Computed values

Q: What does HSE06 hybrid DFT give for a C vacancy near the SiO2/4H-SiC(0001) and (000-1) interfaces (z = 3.1 Å on the 4H-SiC side of interface 2 (C-face (000-1) 4H-SiC against SiO2), bonded to 4 Si atoms) (remark: one site in one model; the carrier is trapped on other atoms nearby; this method missed its lab check)?
A: The effective correlation energy U_eff at charge state +1 is 0.24 eV, the effective correlation energy U_eff at charge state 0 is 1.02 eV and the effective correlation energy U_eff at charge state -1 is 0.21 eV.

Task: estimate the ωB97M-V/SMD//B3LYP-D4 result for the transition state of the first step of aqueous silicon–nitrogen bond cleavage by OH⁻ in the silicon nitride model compound Si(NHSiH3)2F–NHSiH3 (3 further explicit waters, etchant at 1 mol/L, associative path; at this point: Si-O forms and H transfer).
Answer: Wiberg bond index of the Si–N bond to the leaving group 0.78, intrinsic atomic orbital partial charge on the central silicon atom 1.79 e, net atomic charge of the leaving N from IAO population analysis -1.18 e and Wiberg bond order (WBO) of the forming silicon–oxygen bond 0.20

Q: What does r2SCAN meta-GGA give for a missing zinc atom with added H near the interface of amorphous HfO2 on amorphous InGaZn4O7 (2.2 Å from interface 1 on the amorphous InGaZn4O7 side) (remark: one site in one model; the defect moves or rebonds away from this site; includes a wider rearrangement of the stack; the passivant doesn't stay bonded at the defect; not checked against measurements)?
A: The energy released on binding a free H atom, with the defect in charge state +1 both before and after is 4.36 eV and the dissociation energy for release of a free H atom, EF = E_VBM of a-InGaZn4O7 is 4.86 eV.

Q: What does ωB97M-V/SMD//B3LYP-D4 give for the breaking of the Si-N bond by F⁻(aq) in silicon nitride modeled as the cluster Si(NH2)2F-NHSiH3 (with 2 extra explicit water molecules and 1 M etchant, via an associative route) (remark: this method missed its lab check; ωB97M-V's Si-N barriers are far below those from measured etch rates)?
A: The effective activation Gibbs energy at 25 °C (maximum rise above the lowest preceding minimum, reactants and off-path minima included) is 73.7 kJ/mol, the base-10 logarithm of the per-bond Eyring rate in s⁻¹ at 25 °C and an etchant concentration of 1 mol L⁻¹ is -0.1 and the common logarithm of the per-bond second-order rate constant k2 in L mol⁻¹ s⁻¹ (Eyring theory, 25 °C, infinite dilution) is 0.3.